Simulation summary

crystal & space group & case & method & remark & result & observed \\
\hline
tin cadmium selenide (SnCdSe2) & P4/mmm, #123 & gallium-for-cadmium substitution, on 1 of 8 sublattice sites & DFT (LDA) & doubtful & ΔE_sub 0.09 eV & - \\
hafnium germanide (Hf3Ge2) & P4/mbm, #127 & - & LAK & - & DOS within ~0.4 eV of EF 0.538 states/eV per atom & - \\
ScRu intermetallic & - & (110)-oriented slab, thickness of about 9 Å, with substitution of the outermost Sc by Al & DFT-PBE & - & workfunction 4.57 eV & - \\
titanium cobalt silicide (TiCoSi) & Pnma, #62 & (100) slab, film thickness 6.1 Å & DFT (LDA) & doubtful: it includes the strain energy of another functional's geometry & surface formation energy 2.98 J/m2 & - \\
pyrite-type PdAs2 & - & neutral vacancy on the arsenic sublattice, supercell of 24 atoms, under palladium-rich conditions & DFT-PBE & doubtful: it includes the strain energy of another functional's geometry & defect formation energy 1.01 eV & - \\
Mg2GeSiN4 & P21, #4 & neutral vacancy on the magnesium sublattice (site 2 of 2), 32-atom supercell, elemental reference states & PET-OMat-S (machine-learned potential) & - & defect formation energy 6.16 eV & - \\
FeCo2 intermetallic & Cmcm, #63 & (001) slab, film thickness 4.1 Å & vdW-DF-cx & - & magnetic moment per atom 1.98 μ_B/atom & - \\
hexagonal ZnSe (11-20) surface & - & film thickness 6.0 Å & DFT-PBEsol & - & computed min. direct gap 2.320 eV & bulk ZnSe (wurtzite, P63mc): band gap = 2.8 eV (0 K, direct) \\
CrPI & R3m, #160 & - & MACE-MPA-0 (machine-learned potential) & doubtful: it includes the strain energy of another functional's geometry & formation energy per atom 0.07 eV per atom & - \\
Bi2Sb2SeTe5 & - & neutral Bi vacancy (next to 2 Se and 4 Te) in a sheet, 20-atom cell, from the pure elements & DFT (r2SCAN) & doubtful: it includes the strain energy of another functional's geometry & defect formation energy 2.55 eV & - \\
MoSi2C3 & P3m1, #156 & neutral silicon antisite on the carbon site (next to 3 Mo and 1 Si), 24-atom simulation cell & DFT-PBE & - & mean radial displacement of the defect's first coordination shell (positive outward) 0.336 Å; greatest distance moved by any host atom 0.361 Å & - \\
ordered In0.2Ga0.8As (11-20) surface & R3m, #160 & film thickness 4.1 Å & DFT (LDA) & - & computed min. direct gap 1.715 eV & In0.2Ga0.8As (alloy, F-43m): band gap = 1.13 eV (film, 300 K, direct, epitaxial single crystal on (100) GaAs, n = 1e17 to 1e18 cm-3, electroreflectance) \\